Computed values

Crystal & System & Functional & Remark & Result \\
\hline
Mo at the Σ27 (115)[1-10] symmetric tilt grain boundary in fcc Cu & substituting on the most compressed Cu site, one solute atom per 1.00 nm² & r²SCAN & this method missed its lab check & segregation energy from a substitutional site in bulk Cu (negative if bound) 0.26 eV \\
Re at the Cu/TaN coincidence phase boundary, (111) plane of Cu against the Ta-terminated (0001) plane of WC-type TaN & one solute per 0.66 nm² of interface, lattice-matched at 4:3 surface cells with a 30° twist, mismatch strain of -0.6% and -0.6% taken up by TaN & RPBE & not checked against measurements; an idealized interface, with no sites tried inside the TaN & segregation energy from a substitutional site in bulk Cu (negative if bound) (most stable site) -1.34 eV \\
Nb at the coincidence-lattice interface between Cu(111) and Si-terminated 3C-SiC(111) & one solute per 0.72 nm² of interface, lattice-matched at 13:9 surface cells with a 13.9° twist, mismatch strain of -1.4% and -1.4% taken up by SiC & r²SCAN & not checked against measurements; an idealized interface, with no sites tried inside the SiC & segregation energy from a substitutional site in bulk Cu (negative if bound) (most stable site) -1.22 eV \\
Ar at the coincidence interface of Cu(111) with Ta-terminated trigonal Ta2N(0001) & one solute atom per 0.72 nm², matched at 13:9 surface cells, rotated by 13.9°, Ta2N strained by -1.2% and -1.2% & GGA-PBEsol & not checked against measurements; an idealized interface, with no sites tried inside the Ta2N & segregation energy from a substitutional site in bulk Cu (negative if bound) (most stable site) -0.35 eV \\